Computed values

compound  case  functional  remark  result
amorphous La56Hf44 oxide  -  r2SCAN+rVV10  a learned potential made the glass  density 7.498 g cm⁻³; Young's modulus E 101.034 GPa; average cation coordination number 6.528; average bond length d<sub>avg</sub> 2.333 angstrom; formation energy E<sub>f</sub> -3.761 eV/atom
amorphous silicon-tellurium (37 at.% Si and 63 at.% Te)  -  r2SCAN+rVV10  a learned potential made the glass  harmonic specific heat at 100 K 0.175 kJ/(kg K); harmonic specific heat at 150 K 0.209 kJ/(kg K); harmonic specific heat at 200 K 0.231 kJ/(kg K); harmonic specific heat at 250 K 0.244 kJ/(kg K); harmonic specific heat at 300 K 0.252 kJ/(kg K); harmonic specific heat at 400 K 0.261 kJ/(kg K)
amorphous HfO<sub>2</sub>  Hf-site Yb  HSE06  this method missed its lab check; a learned potential made the glass  σ[ε<sub>vert</sub>(0→-1) − E<sub>VBM</sub>] over sites 0.13 eV; σ[ε<sub>vert</sub>(-2→-1) − E<sub>VBM</sub>] over sites 0.43 eV
amorphous Si<sub>17.3</sub>Zr<sub>9.1</sub>Al<sub>7.2</sub>B<sub>4.1</sub>O<sub>47.3</sub>N<sub>14.9</sub>  -  r2SCAN  a learned potential made the glass  static relative permittivity 9.022
amorphous Hf<sub>16.8</sub>Al<sub>9.8</sub>Si<sub>8.4</sub>O<sub>65</sub>  -  r2SCAN+rVV10  a learned potential made the glass; this method failed its lab check; its conductivities tend to be low  κ<sub>AF</sub> at 100 K 0.345 W/mK; κ<sub>AF</sub> at 150 K 0.496 W/mK; κ<sub>AF</sub> at 200 K 0.613 W/mK; κ<sub>AF</sub> at 250 K 0.700 W/mK; κ<sub>AF</sub> at 400 K 0.850 W/mK; κ<sub>AF</sub> at 500 K 0.900 W/mK
amorphous In72Hf28 oxide  -  r2SCAN+rVV10  a learned potential made the glass  average Born effective charge of Hf 4.91 e; average Born effective charge of In 3.32 e; average Born effective charge of O -2.30 e
amorphous Si<sub>28.9</sub>Ca<sub>14.9</sub>O<sub>23</sub>N<sub>33.1</sub>  -  r2SCAN+rVV10  a learned potential made the glass  electronic dielectric constant 3.47; static relative permittivity 10.3
amorphous Zr<sub>2</sub>Al<sub>2</sub>O<sub>7</sub>  O-site H, site-to-site average  HSE06  this method failed its lab check; a learned potential made the glass; the carrier often lies away from the defect  (0/+) thermodynamic transition level above the valence band edge 4.47 eV; (0/+) thermodynamic transition level below the conduction band edge 0.80 eV; (-/0) thermodynamic transition level above the valence band edge 4.57 eV; (-/0) thermodynamic transition level below the conduction band edge 0.71 eV; (-/+) thermodynamic transition level above the valence band edge 4.52 eV; (-/+) thermodynamic transition level below the conduction band edge 0.75 eV
amorphous Al<sub>2</sub>MgO<sub>4</sub>  C in an interstitial position  HSE06  this method failed its lab check; a learned potential made the glass; often metastable  standard deviation of the (+1/-2) charge transition level above the VBM across sites 0.31 eV
amorphous Ge79Bi21 oxide  -  r2SCAN+rVV10  a learned potential made the glass  harmonic specific heat at 100 K 0.186 kJ/(kg K); harmonic specific heat at 150 K 0.260 kJ/(kg K); harmonic specific heat at 200 K 0.317 kJ/(kg K); harmonic specific heat at 250 K 0.362 kJ/(kg K); harmonic specific heat at 300 K 0.397 kJ/(kg K); harmonic specific heat at 400 K 0.446 kJ/(kg K)
amorphous Ge40Sb14Te46  -  r2SCAN with HSE06's shift  a learned potential made the glass; this method failed a lab check: Tauc gap, between like materials  calculated Tauc bandgap E<sub>g</sub> 0.460 eV
amorphous germanium-arsenic-tellurium-selenium (44 at.% Ge, 26 at.% As, 10 at.% Te and 20 at.% Se)  -  r2SCAN+rVV10  a learned potential made the glass  harmonic specific heat at 500 K 0.306 kJ/(kg K); harmonic specific heat at 600 K 0.308 kJ/(kg K)